{"compound": "unmodified ruthenium (0001)", "system": "ordered monolayer of the phosphonic acid C10H6F17O3P (R-PO(OH)2 → RPO3* + H2, R = 1H,1H,2H,2H-perfluorodecyl)", "method": "rev-vdW-DF2", "remark": "not checked against measurements; a small difference, which magnifies errors", "reaction energy per additional molecule as coverage goes from 2.27 to 2.65 nm⁻² (negative if favourable) [eV]": -3.9, "reaction energy per additional molecule as coverage goes from 2.65 to 3.17 nm⁻² (negative if favourable) [eV]": -2.9}
{"compound": "methyl-functionalized amorphous SiO2 (model of SiOCH) with 2.8 Si-CH3/nm² and 1.4 OH/nm²", "system": "inhibitor layer of 1,3-dimethylimidazol-2-ylidene (bound by IMe + H* → C5H9N2*), 1.45 nm² cell", "method": "HSE06-D3(BJ)//r²SCAN+rVV10", "remark": "r2SCAN+rVV10 missed its lab check on layers' densities and losses; one more molecule would fit; one patch of a glass that a learned potential made; the slab may have a lower form; this layer may not form", "reaction energy per additional molecule on increasing the coverage from 0 to 0.7 nm⁻² [eV]": -1.59, "reaction energy per additional molecule on increasing the coverage from 0.7 to 1.4 nm⁻² [eV]": -0.92}